1. ScZrSi (P4/nmm), (100) surface, 16.0 Å film: r2SCAN+rVV10 N(E) within ~0.2 eV of EF 0.819 states/eV per atom
2. Cu3Ag5 (No. 160), (11-20) surface, 4.2 Å thick layer: EV93 N(E) within ~0.2 eV of EF 0.316 states/eV per atom
3. AlNbCN (P3m1), (11-20) surface, 9.7 Å film: DFT-LDA N(E) within ~0.2 eV of EF 0.381 states/eV per atom
4. Mo3V2Nb4 (No. 164), (11-20) surface, 9.0 Å thick layer: GGA-PBEsol (remark: doubtful) N(E) within ~0.2 eV of EF 1.097 states/eV per atom
5. AlPtSc (No. 62), (001) surface, 15.0 Å thick layer: optPBE-vdW N(E) within ~0.2 eV of EF 0.605 states/eV per atom
6. Pd5HfSc4 (No. 123), (101) surface, 12.8 Å thick layer: HSEsol N(E) within ~0.2 eV of EF 0.501 states/eV per atom
7. LaTa2Fe3 (P4/mmm): optPBE-vdW N(E) within ~0.2 eV of EF 0.807 states/eV per atom
8. Co2PdAl3 (P4/mmm), (110) surface, 4.0 Å film: GAM N(E) within ~0.2 eV of EF 0.870 states/eV per atom, spin polarization P close to the Fermi level -50.16 %, maximum local spin moment 1.232 μ_B